First-principles data

At the r2SCAN on HSE06 geometries level, a substitutional Au impurity at the Si site in 3C-SiC (space group F4̄3m) (3C polytype, charge +2, spin 1/2, about C3v symmetry, nucleus: Si with 4 C at 1.87 to 1.88 Å, 5.03 Å from the atom with the most spin, mean of 3 alike) (remark: the isotropic part lacks core polarization) shows a Si-29 contact hyperfine constant of -3.90 MHz and an A_dip(²⁹Si) (A∥ = A_iso + 2A_dip) of -1.27 MHz. According to r2SCAN on HSE06 geometries, a pair made of a Pt substitutional and a Se substitutional in Si (charge 0, spin 1, about C3v symmetry, nucleus: Si with 4 Si at 2.36 Å, 3.81 Å from the atom with the most spin, mean of 6 alike) (remark: the ground state is unsure; sensitive to the k-mesh; rough, as it's sensitive to the k-mesh; the isotropic part lacks core polarization) has a Si-29 contact hyperfine constant of -21.1 MHz and an A_dip(²⁹Si) (A∥ = A_iso + 2A_dip) of -1.86 MHz.